Computed values

tetragonal KPt2As2 (I4/mmm, tetragonal), same cell size and shape as KCo2As2 | PBEsol (remark: without LO-TO splitting) | highest phonon wavenumber at q = 0 (without LO–TO splitting) 263 cm-1